KClF6 (#166) by vdW-DF3-opt1 (remark: doubtful: it includes the strain energy of another functional's geometry) → E_form -1.38 eV per atom
Ti8Ni (#139) by SOGGA (remark: doubtful: it includes the strain energy of another functional's geometry) → E_form -0.01 eV per atom